Computed values

a-InGaZnO4 obtained at a quenching rate of 3 K ps⁻¹, O atom (bonded to 2 Ga; to 2 Ga and 1 Zn without the defect; 1.49 Å from the defect) at interstitial H (charge +1; as a hydroxyl; nearest metals Ga at 2.5 Å, Ga at 2.6 Å, In at 2.6 Å, In at 2.7 Å and In at 2.7 Å) by r²SCAN (remark: such values missed their lab check; a learned potential made the glass; the sign means little, as η is near 1) -> quadrupole coupling C_Q of ¹⁷O 3.47 MHz, field-gradient asymmetry η 0.98